DFT results

PET-MAD-S 1.6 (machine-learned potential) gives tetragonal ScPt₂Ga (#139) an energy of formation of -1.07 eV/atom. r²SCAN0+SOC gives rhombohedral Ga₃Al₅As₈ (#160) a computed band gap of 2.67 eV. PET-MAD-S 1.6 (machine-learned potential) gives orthorhombic Al₅AsSb₄ (#44) an elastic Debye temperature of 292.6 K. optB88-vdW gives monoclinic LuAlBr₄Cl₂ (#5) a highest zone-centre vibration of the computed cell of 329.9 cm⁻¹ and an energy of mixing from LuAlCl6 and LuAlBr6 in the C2 structure of 0.717 meV/atom.